First-principles data

Task: estimate the DFT-r2SCAN result for anhydrous carnotite (VUKO₆).
Answer: field gradient Vzz (V) 0.86 ×10²¹ V/m², field gradient's asymmetry (V) 0.99, quadrupole coupling size (V) 1.08 MHz and highest NQR line (V) 0.207 MHz

Q: What does DFT-r2SCAN give for tetragonal hafnium ruthenium iridium boride HfRu₂IrB [P4/mmm]?
A: The states at the Fermi level is 0.26 per eV per atom.